{"compound": "α-cristobalite SiO2(101) with 4.9 single silanols per nm²", "system": "N atom (in a molecule with no bond to the surface; bonded to N and 2 C; accepting an H bond from O) of intact adsorbed Me2NNH2, coverage 0.61 per nm²", "method": "HSE06 ΔSCF on r2SCAN+rVV10 geometries", "remark": "not checked against measurements", "core-level N 1s binding-energy shift (relative to N bonded to N and 2 C in gaseous Me2NNH2) [eV]": 0.97}